First-principles data

Zr-Mn compound Zr$_4$Mn [No. 87], (101) face, 8.9 Å thick layer / DFT (PBEsol) / surface formation energy: 2.06 J m⁻²
RbLiHgF$_6$ (rubidium lithium mercury fluoride) [No. 149], (11$\bar{2}$0) face, 5.4 Å thick layer / r2SCAN meta-GGA (remark: doubtful: it includes the strain energy of another functional's geometry) / surface formation energy: 0.22 J m⁻²
La$_5$NS$_4$ [No. 166], (11$\bar{2}$0) face, 6.0 Å thick layer / r2SCAN meta-GGA / surface formation energy: 1.10 J m⁻²
Nb-Rh-Al compound NbRhAl$_2$ [No. 123], (110) face, 10.4 Å thick layer / HSE06 hybrid DFT (remark: doubtful: it includes the strain energy of another functional's geometry) / surface formation energy: 2.07 J m⁻²
Pt$_6$Cu$_5$As (platinum copper arsenide) [No. 71], (001) face, 5.9 Å thick layer / DFT (PBEsol) / surface formation energy: 2.20 J m⁻²
La-Ru-Sn compound LaRuSn$_3$ [No. 107], (100) face, 9.5 Å thick layer / optPBE-vdW (remark: doubtful: it includes the strain energy of another functional's geometry) / surface formation energy: 0.90 J m⁻²
CaIrGaSn [Cmc21], (010) surface, 10.5 Å film / SCAN+rVV10 (remark: doubtful: it includes the strain energy of another functional's geometry) / surface formation energy: 0.99 J m⁻²
Zr-Ti-Sn compound ZrTiSn [No. 129], (100) face, 9.9 Å thick layer / DFT (PBEsol) / surface formation energy: 2.04 J m⁻²
HfN (hafnium mononitride) [No. 194], (11$\bar{2}$0) face, 7.9 Å thick layer / vdW-DF3-opt2 (remark: doubtful: it includes the strain energy of another functional's geometry) / surface formation energy: 2.89 J m⁻²
Y-Ag-Al compound YAg$_2$Al [No. 225], (110) face, 11.9 Å thick layer / SevenNet-l3i5 (machine-learned potential) / surface formation energy: 0.95 J m⁻²
KNaTeBr6 [P312], (11-20) surface, 3.7 Å film / DFT (PBEsol) / surface formation energy: 0.24 J m⁻²
SrCaAu2Sn2 [P-3m1], (11-20) surface, 9.6 Å film / r2SCAN meta-GGA (remark: doubtful: it includes the strain energy of another functional's geometry) / surface formation energy: 0.89 J m⁻²
HfCoSi [I4/mmm], (100) surface, 7.4 Å film / MACE-MPA-0 (machine-learned potential) / surface formation energy: 2.32 J m⁻²
Th-Cd compound ThCd$_2$ [No. 191], (11$\bar{2}$0) face, 12.5 Å thick layer / r2SCAN meta-GGA / surface formation energy: 1.00 J m⁻²
VMoC [P3m1], (11-20) surface, 4.4 Å film / BEEF-vdW (remark: doubtful: it includes the strain energy of another functional's geometry) / surface formation energy: 3.35 J m⁻²
Cr-Ru compound CrRu$_3$ [No. 59], (100) face, 8.4 Å thick layer / DFT (PBEsol) / surface formation energy: 2.79 J m⁻²